| crystal | space group | case | method | remark | WF [eV] |
|---|---|---|---|---|---|
| MoNiB2 | Pnma | (001) surface, 13.4 Å film | HSE06 | - | 4.64 |
| Hf4RuZn3 | P4/mmm | (110) surface, 11.5 Å film | PBEsol | - | 4.32 |
| Al4TaTi(010) slab | Cmcm, orthorhombic | film 6.1 angstroms in thickness | WC | - | 4.04 |
| Hf3Mg5(110) slab | P4/mmm, tetragonal | film 6.6 angstroms in thickness | WC | - | 2.99 |
| CoIrSrB2(100) slab | I-4m2, tetragonal | film 5.6 angstroms in thickness | LDA | - | 4.31 |
| InAuPd3(100) slab | Cmcm, orthorhombic | film 9.2 angstroms in thickness | r2SCAN+SOC | - | 4.81 |
| AgMg2Ca3(110) slab | P4/mmm, tetragonal | film 7.9 angstroms in thickness | MGGAC | - | 2.88 |
| ZnRu2Y3(110) slab | P4/mmm, tetragonal | film 4.8 angstroms in thickness | r2SCAN+SOC | - | 3.20 |
| Cu2NiLa(11-20) slab | R3m, rhombohedral | film 4.1 angstroms in thickness | HSE06 | doubtful | 3.42 |
| NbAu2 | P6/mmm | (10-10) surface, 4.0 Å film | HSE06 | - | 5.33 |
| PdZr6Te2(10-10) slab | P-62m, hexagonal | film 20.0 angstroms in thickness | HSE06 | - | 3.74 |
| SnPtMg(10-10) slab | P-62m, hexagonal | film 4.3 angstroms in thickness | r2SCAN+D3(BJ) | doubtful | 4.24 |
| Al5NbTi2(100) slab | I4/mmm, tetragonal | film 5.9 angstroms in thickness | PBEsol | - | 4.34 |
| Ga5PtRh4(110) slab | P4/mmm, tetragonal | film 6.2 angstroms in thickness | PBEsol | - | 4.82 |
| AlGaAu2Ca(100) slab | I-4m2, tetragonal | film 8.3 angstroms in thickness | PBEsol | - | 3.98 |
| NiYP2(100) slab | I-4m2, tetragonal | film 9.4 angstroms in thickness | PBEsol | - | 3.96 |
| PdIrTe3 | Cmc21 | (110) surface, 8.0 Å film | r²SCAN | - | 4.93 |
| Rh5Ni | - | (110) film, about 8 Å thick ({100} on the underlying cubic axes), with Pd for the outermost Ni | HISS | - | 5.28 |
| In4SbTe3(100) slab | I4/mmm, tetragonal | film 9.2 angstroms in thickness | PBEsol | doubtful | 4.34 |
| Cu5Au(100) slab | Cmmm, orthorhombic | film 11.0 angstroms in thickness | mBEEF | - | 4.72 |
| Zr5Ti4Ir4 | I4/m | (101) surface, 11.9 Å film | HSE06 | - | 3.58 |
| FeAs | - | (001) film, about 9 Å thick | HISS | not the ground state; doubtful | 5.02 |
| Pd4Cr(110) slab | I4/m, tetragonal | film 4.3 angstroms in thickness | HISS | not the ground state; doubtful | 4.54 |
| Ga5Ba | - | (10-10)-oriented slab, slab thickness of about 8 Å | LDA | - | 4.17 |